DFT results

rVV10 gives HoSI in Pmmn a net magnetization of 1.33 μB/atom. HSE06 hybrid DFT predicts that V$_4$O$_2$HF$_7$ in P1 has a theoretical band gap of 2.70 eV. r2SCAN meta-GGA predicts that a neutral Tl antisite on the Sn site (TlSn) in SnCu$_2$Tl$_2$Se$_4$ in Fmm2 (36-atom supercell) has a mean outward NN displacement Δr around the defect of 0.115 Å and a largest displacement of a host atom of 0.121 Å. r2SCAN+SOC gives the (10$\bar{1}$1) V$_6$HfGe$_6$ surface in P6/mmm (film thickness 7.8 Å) (remark: doubtful: it includes the strain energy of another functional's geometry) a surface energy of 1.96 J/m2. r2SCAN+D3(BJ) predicts that a sheet of LiTlCl4 in C2/m (1 layer) has an electron band mass of 0.63 m_e. DFT (PBEsol) gives the (0 1 0) TiVLiSe$_4$ surface in Cm (film thickness 6.9 Å) an ionization potential (IP) of 5.10 eV. HSE06 hybrid DFT predicts that SnScTe in P4/nmm has a theoretical band gap of 0.00 eV. DFT (PBEsol) gives BiSnAu$_2$ in Pmmn (remark: without LO-TO splitting) an ω$_{max}$(Γ) of 168 1/cm. HSEsol gives a neutral Fe-on-Ni antisite in Sr2FeNiO6 in Fm-3m (40-atom cell) (remark: doubtful) a total spin magnetic moment of the cell of 20 μB. HSE06 hybrid DFT gives Hf substituting for Ta (HfTa) (next to 8 Ta) in MoTa$_7$ in Cmmm (14.3% Hf-doped) a mean density of states in a window of roughly ±0.4 eV centred on E$_F$ of 0.964 states/eV per atom. N12 gives a neutral C interstitial in V5P3 in P63/mcm (32-atom cell) a mean density of states in a window of roughly ±0.4 eV centred on E$_F$ of 0.923 states/eV per atom. WC predicts that the (001) surface of Ti2Nb2C3 in C2/m (5.3 Å film) has a work function of 3.53 eV. rev-vdW-DF2 predicts that Fe substituting for Ni ($\mathrm{Fe_{Ni}}$) in GaNiRuV in I$\bar{4}$m2 (1-in-8 replacement) has a mean density of states in a window of roughly ±0.4 eV centred on E$_F$ of 0.788 states/eV per atom, a spin polarization near E$_F$ of -0.91 %, a total spin magnetic moment of the cell of 0.652 μB and a maximum local spin moment of 0.969 μB. HSE06 hybrid DFT predicts that Zn$_4$Ca$_4$As$_3$PH$_4$ in Cm (remark: doubtful: it includes the strain energy of another functional's geometry) has a mixing energy relative to CaZnPH and CaZnAsH in the P63mc structure of 1.809 meV/atom. DFT (PBEsol) predicts that Al$_8$Cu$_2$PtNiEu$_4$ in Cm has an E$_{form}$ of -0.54 eV/atom. TASK predicts that the (0 1 0) HgCsBrI$_2$ surface in P2$_1$/m (film thickness 10.1 Å) has a CBM depth below vacuum of 3.31 eV. HSE06 hybrid DFT gives the (11$\bar{2}$0) RhIrMg$_4$Ge$_2$ surface in P$\bar{6}$m2 (film thickness 8.5 Å) a theoretical band gap of 0.00 eV. DFT (PBEsol) gives Nb substituting for Ti in TiSi in Cmmm (1 in 16) a mean density of states in a window of roughly ±0.4 eV centred on E$_F$ of 0.594 states/eV per atom. PBEsol+SOC gives Se substituting for Br (SeBr) in NaIBr$_2$ in P6$_3$/mmc (1-in-16 replacement) a total spin magnetic moment of the cell of 0.949 μB, a maximum local spin moment of 0.231 μB and a largest magnitude of the atomic orbital moment μ$_L$ of 0.198 μB. HSE06 hybrid DFT predicts that neutral N in an interstitial position ($\mathrm{N_{i}}$) in In$_8$Mg$_4$Ba in C2/m (26-atom supercell) has a mean density of states in a window of roughly ±0.4 eV centred on E$_F$ of 0.328 states/eV per atom. HSE06 hybrid DFT gives a neutral Ti vacancy in HfTi2AlN in Cmcm (30-atom cell, from the pure elements) (remark: doubtful: it includes the strain energy of another functional's geometry) an energy of formation of 3.57 eV. SevenNet-0 (machine-learned potential) predicts that CuBaTeO$_6$ in P312 has an E$_{form}$ of -1.31 eV/atom. r2SCAN meta-GGA predicts that Lu substituting for Nb (LuNb) in L12 Ru$_3$Nb (1-in-8 replacement) has a length of lattice vector a of 3.886 Å, an average distance from the impurity site to the 12 nearest atoms of 2.824 Å and a change in cell volume per atom of 1.123 %. MS2 gives ordered Mo$_{1.5}$W$_{1.5}$Si in R32 an E$_{form}$ of -0.14 eV/atom.